First-principles data

Task: estimate the r²SCAN+rVV10 result for K3CeTb2S6 in C2/m.
Answer: electron effective mass at 4° from the normal to the ab plane 0.77 m0 and conduction-band effective mass normal to that direction 0.70 m0

Task: estimate the r2SCAN result for Sr2LuTaO6 in P21/c.
Answer: electron effective mass at 4° from the normal to the ab plane 0.80 m0, electron m* (∥ b) 0.95 m0 and electron effective mass along a direction 4° from [100] 1.0 m0

Q: What does r2SCAN give for Cu2ZnGeTe2S2 in C2?
A: The electron effective mass along a direction 11° from [100] is 0.17 m0, the electron m* (∥ b) is 0.18 m0 and the electron effective mass at 11° from the normal to the ab plane is 0.24 m0.

Q: What does r2SCAN give for monoclinic Ac(CN2)Br in P21/m, #11?
A: The electron effective mass along a direction 12° from [100] is 0.64 m0, the electron effective mass at 12° from the normal to the ab plane is 1.9 m0 and the electron m* (∥ b) is 5.6 m0.

Q: What does r²SCAN+U give for Mg2Cr2O7 in P-1?
A: The conduction-band effective mass at 7° to the b direction is 3.0 m0, the electron effective mass m* along a direction tilted 7° from the reciprocal axis a* is 5.2 m0 and the electron effective mass along a direction 10° from [001] is 10 m0.

Q: What does r²SCAN+U give for triclinic BaCr(BO3)2 in P-1, #2?
A: The effective electron mass at 10° to the [110] direction is 0.59 m0, the effective electron mass at 10° to the [1−10] direction is 1.5 m0 and the electron effective mass at 8° from the normal to the ab plane is 5.7 m0.

Task: estimate the r²SCAN+rVV10 result for C13H11BF2N2O in P-1.
Answer: electron effective mass along a direction 10° from [100] 8.8 m0

Q: What does r2SCAN give for AgTiO(PO4) in Pna21?
A: The electron m* (∥ b) is 9.8 m0 and the electron effective mass along c is 13 m0.